Calculated properties

PBEsol on HSE06 geometries gives the complex formed by the O vacancy and Hf on the Al site in α-alumina (charge -2, spin 1/2, about C1 symmetry, nucleus: Al with 3 O at 1.92 to 2.08 Å, 2.63 Å from the atom with the most spin) (remark: the isotropic part lacks core polarization) a ²⁷Al isotropic hyperfine coupling constant of 306 MHz and a ²⁷Al anisotropic hyperfine constant b (A∥ = a + 2b) of 14.1 MHz.

r²SCAN on HSE06 geometries gives Ge on Al's site next to Mg on Al's site in wurtzite AlN in P63mc (charge -1, spin 1/2, about C1 symmetry, nucleus: Al with 4 N at 1.83 to 1.91 Å, 3.21 Å from the atom with the most spin) (remark: this charge is never the stable one; rough, as it's sensitive to the k-mesh; the isotropic part lacks core polarization) a ²⁷Al isotropic hyperfine coupling constant of 13.3 MHz and a ²⁷Al anisotropic hyperfine constant b (A∥ = a + 2b) of 1.40 MHz.